DFT results

We ran r²SCAN+rVV10 on (La2O3)0.331(Ta2O5)0.244(GeO2)0.425 glass (remark: a learned potential made the glass) and found that its Cahill-Watson-Pohl minimum thermal conductivity at T = 300 K is 0.76 W m-1 K-1, its Cahill-Pohl lower limit to the thermal conductivity at high T is 0.82 W m-1 K-1, its compressional wave velocity is 4.30 km s⁻¹ and its shear wave velocity is 2.23 km s⁻¹.

When amorphous Ge29Sb18Se53 is calculated with r²SCAN+rVV10 (remark: a learned potential made the glass; its conductivities tend to be high), the Cahill-Watson-Pohl minimum thermal conductivity at T = 300 K is 0.30 W m-1 K-1, the Cahill-Pohl lower limit to the thermal conductivity at high T is 0.30 W m-1 K-1, the compressional wave velocity is 2.45 km s⁻¹ and the shear wave velocity is 1.34 km s⁻¹.

When Si21As46Se33 glass (at.%) is calculated with r²SCAN+rVV10 (remark: a learned potential made the glass; its conductivities tend to be high), the Cahill-Watson-Pohl minimum thermal conductivity at T = 300 K is 0.32 W m-1 K-1, the Cahill-Pohl lower limit to the thermal conductivity at high T is 0.33 W m-1 K-1, the compressional wave velocity is 2.57 km s⁻¹ and the shear wave velocity is 1.41 km s⁻¹.

We ran r²SCAN+rVV10 on Se90Si10 glass (remark: a learned potential made the glass; its conductivities tend to be high) and found that its Cahill-Watson-Pohl minimum thermal conductivity at T = 300 K is 0.23 W m-1 K-1, its Cahill-Pohl lower limit to the thermal conductivity at high T is 0.24 W m-1 K-1, its compressional wave velocity is 2.03 km s⁻¹ and its shear wave velocity is 1.08 km s⁻¹.

When amorphous Zn65In30Ga5 oxide is calculated with r²SCAN+rVV10 (remark: a learned potential made the glass), the Cahill-Watson-Pohl minimum thermal conductivity at T = 300 K is 0.91 W m-1 K-1, the Cahill-Pohl lower limit to the thermal conductivity at high T is 1.0 W m-1 K-1, the compressional wave velocity is 5.01 km s⁻¹ and the shear wave velocity is 2.42 km s⁻¹.

We ran r²SCAN+rVV10 on (SiO2)0.54(B2O3)0.241(Al2O3)0.219 glass (remark: a learned potential made the glass) and found that its Cahill-Watson-Pohl minimum thermal conductivity at T = 300 K is 1.0 W m-1 K-1, its Cahill-Pohl lower limit to the thermal conductivity at high T is 1.2 W m-1 K-1, its compressional wave velocity is 5.47 km s⁻¹ and its shear wave velocity is 3.17 km s⁻¹.

When Si0.56Zr0.24Al0.2O1.629N0.181 glass is calculated with r²SCAN+rVV10 (remark: a learned potential made the glass), the Cahill-Watson-Pohl minimum thermal conductivity at T = 300 K is 1.1 W m-1 K-1, the Cahill-Pohl lower limit to the thermal conductivity at high T is 1.3 W m-1 K-1, the compressional wave velocity is 6.25 km s⁻¹ and the shear wave velocity is 3.46 km s⁻¹.

When (SiO2)0.851(Al2O3)0.064(CaO)0.085 glass is calculated with r²SCAN+rVV10 (remark: a learned potential made the glass), the Cahill-Watson-Pohl minimum thermal conductivity at T = 300 K is 1.0 W m-1 K-1, the Cahill-Pohl lower limit to the thermal conductivity at high T is 1.2 W m-1 K-1, the compressional wave velocity is 5.91 km s⁻¹ and the shear wave velocity is 3.47 km s⁻¹.